DFT results

Compound; Space group; Functional; g(E_F) [per eV per atom]
hexagonal Fe3UB2; P6/mmm, no. 191; r2SCAN; 0.63
Mg5MnRh6; Cmmm; r2SCAN; 0.46
triclinic AlInSr4; P-1, no. 2; r2SCAN; 0.42
orthorhombic Zn5Sr; Cmcm, no. 63; r2SCAN; 0.36
monoclinic RhFeS4; P2_1/c, no. 14; r2SCAN; 0.46
orthorhombic Co2SrSbN; Cmcm, no. 63; r2SCAN; 0.27
La2GaSb4; P-4m2; r²SCAN+rVV10; 0.27
monoclinic Al12Mg16Ge; Cm, no. 8; r2SCAN; 0.36
hexagonal SnV4C2P; P-6m2, no. 187; r2SCAN; 0.56
Ca2IrGa12; P4/mmm; r2SCAN; 0.29
Sr3Rh3Sn; Cmcm; r2SCAN; 0.55
tetragonal IrFe2Zr3; P4/mmm, no. 123; r2SCAN; 0.61